Computed values

crystal, space group, system, theory, remark, result, observed
CrB-type HfPt, -, -, PBEsol, -, density of states N(E) averaged over approximately EF ± 0.2 eV 0.471 states/eV per atom; average vF 4.274 10⁵ m/s; isotropically averaged Drude plasma energy 4.022 eV; directionally averaged resistivity–mean free path product 16.68 10⁻¹⁶ Ω m², -
Ti3 Zn1, "I4/mmm, no. 139", -, WC, -, density of states N(E) averaged over approximately EF ± 0.2 eV 0.948 states/eV per atom; average vF 2.102 10⁵ m/s, -
Ge1 Nb1 Ti1, "P-62m, no. 189", -, TM, "doubtful: the average over energy may be far from the value at the Fermi level itself, and can even change the other way", density of states N(E) averaged over approximately EF ± 0.2 eV 0.730 states/eV per atom, -
F6 Fe1 V1, "Fm-3m, no. 225", -, PBEsol+SOC, "not the ground state; doubtful: the cells may be in different spin or electronic states, so their differences needn't come from the stated change", density of states N(E) averaged over approximately EF ± 0.2 eV 1.545 states/eV per atom, -
C1 N3 Nb4, "P-3m1, no. 164", -, r2SCAN-L, -, density of states N(E) averaged over approximately EF ± 0.2 eV 0.309 states/eV per atom, -
Li1 Rh2 Zr1, "P4/mmm, no. 123", -, r2SCAN, -, density of states N(E) averaged over approximately EF ± 0.2 eV 0.418 states/eV per atom; average vF 5.429 10⁵ m/s, -
Ag1 Al2 I1 O3, "Cm, no. 8", -, LDA, -, density of states N(E) averaged over approximately EF ± 0.2 eV 0.080 states/eV per atom, -
ScV2N3, Immm, on the lattice of ScTi2N3, HSE06, -, density of states N(E) averaged over approximately EF ± 0.2 eV 0.481 states/eV per atom, -
Pb2 Pd1, "I4/mcm, no. 140", -, PBEsol, -, density of states N(E) averaged over approximately EF ± 0.2 eV 0.484 states/eV per atom, -
HfNb2, Cmmm, on the lattice of TaNb2, HSE06, -, density of states N(E) averaged over approximately EF ± 0.2 eV 0.946 states/eV per atom, -
Nb1 Ni2 Zn3, "P4/mmm, no. 123", -, PBEsol, -, "density of states N(E) averaged over approximately EF ± 0.2 eV 0.508 states/eV per atom; isotropically averaged Drude plasma energy 5.172 eV; Drude plasma frequency for light polarized in the basal plane 5.458 eV; ħω_p,c 4.548 eV; directionally averaged resistivity–mean free path product 10.04 10⁻¹⁶ Ω m²; basal-plane ρλ 8.756 10⁻¹⁶ Ω m²", -
Cu1 Zn1 Zr4, "P4/mmm, no. 123", in the Ti4CuZn lattice, LDA, -, density of states N(E) averaged over approximately EF ± 0.2 eV 0.801 states/eV per atom, -
Ga1 Mg6 Zn1, "Pm-3, no. 200", -, HSE06, -, density of states N(E) averaged over approximately EF ± 0.2 eV 0.275 states/eV per atom, -
Nb1 Rh1 Zr2, "P4/mmm, no. 123", in the Zr2NbAu lattice, HSE06, -, density of states N(E) averaged over approximately EF ± 0.2 eV 0.892 states/eV per atom; average vF 3.963 10⁵ m/s, -
Mg1 Rh1 Zr2, "P4mm, no. 99", -, HSE06, -, density of states N(E) averaged over approximately EF ± 0.2 eV 0.385 states/eV per atom; average vF 4.891 10⁵ m/s, -
Fe1 Ni7, "Fm-3m, no. 225", -, WC, -, density of states N(E) averaged over approximately EF ± 0.2 eV 1.208 states/eV per atom; spin polarisation in the vicinity of the Fermi level -74.29 %; largest on-site spin moment 2.843 μB, -
B2 NiMn, Pm-3m, -, r2SCAN+SOC, -, density of states N(E) averaged over approximately EF ± 0.2 eV 0.480 states/eV per atom; largest on-site spin moment 3.833 μB; maximum magnitude of the site-projected orbital moment 0.046 μB, -
L12 Ni3Co, -, "+2.4% (001) biaxial strain, out-of-plane dimension fixed", r2SCAN, "doubtful: the cells may be in different spin or electronic states, so their differences needn't come from the stated change", density of states N(E) averaged over approximately EF ± 0.2 eV 1.139 states/eV per atom; average vF 2.774 10⁵ m/s; spin polarisation in the vicinity of the Fermi level -75.79 %; largest on-site spin moment 2.083 μB; energy relative to the unstrained structure 14.47 meV/atom; half-trace of the in-plane stress tensor (compression negative) 7.983 GPa, "unstrained Ni3Co (Fm-3m): ordered moment 1.9 μB (for Co, neutron diffraction)"
Al1 Mo1 Nb1 Ti1, "P4mm, no. 99", strained +3.6% in shear between [001] and [110], PBEsol, -, density of states N(E) averaged over approximately EF ± 0.2 eV 0.489 states/eV per atom; average vF 2.901 10⁵ m/s; energy relative to the unstrained structure 5.175 meV/atom; shearing stress (τ) 2.796 GPa, -
Co1 Ge2 Hf1, "P4/nmm, no. 129", "+4.5% (110) biaxial strain, out-of-plane dimension fixed", PBEsol, -, density of states N(E) averaged over approximately EF ± 0.2 eV 0.597 states/eV per atom; energy relative to the unstrained structure 59.88 meV/atom; half-trace of the in-plane stress tensor (compression negative) 12.37 GPa, -
N1 Ta2, "P-31m, no. 162", -, TM, -, density of states N(E) averaged over approximately EF ± 0.2 eV 0.327 states/eV per atom, -
S5 Sn1 Te1 Ti2, "P1, no. 1", -, rVV10, -, density of states N(E) averaged over approximately EF ± 0.2 eV 0.297 states/eV per atom; VRH shear modulus G 15.95 GPa; VRH-averaged elastic modulus E 41.39 GPa; Hill-averaged Poisson ratio 0.298, -
Au2AgZn, Fm-3m, at 16 GPa, WC, -, density of states N(E) averaged over approximately EF ± 0.2 eV 0.248 states/eV per atom; average vF 14.57 10⁵ m/s, -
Zr3CuAl3Ge2, P-62m, -, LDA, "doubtful: the average over energy may be far from the value at the Fermi level itself, and can even change the other way", density of states N(E) averaged over approximately EF ± 0.2 eV 0.331 states/eV per atom, -